Computed values

Formula  Symmetry  Theory  Remark  Largest atomic moment [μB]  Magnetisation [T]  Size of the spin polarisation at Fermi level [%]  Lead of parallel spins over the best other order [meV per magnetic atom]
tetragonal Ni₆O₅  P4/mmm  DFT-r2SCAN  -  1.57  0.00  0.00  -129
rhombohedral Ti₄Pb₂C₃  R3̄m  DFT-r2SCAN  the magnetic order is undecided  0.09  0.04  5  3